Simulation summary

We ran r²SCAN+rVV10 on butanal adsorbed on hydroxylated monoclinic HfO2(-111), with 2.3 terminal OH and 2.3 bridging OH per nm² (coverage 0.76 per nm², intact) (remark: a bond of the surface opens) and found that its shortest adsorbate–surface O–Hf distance is 2.02 Å, its shortest adsorbate–surface C–O distance is 1.46 Å, its largest change in d(C–O) from the free to the adsorbed molecule is 0.163 Å, its largest change in C-C bond length on adsorption is 0.021 Å and its largest change in d(C–H) from the free to the adsorbed molecule is -0.014 Å.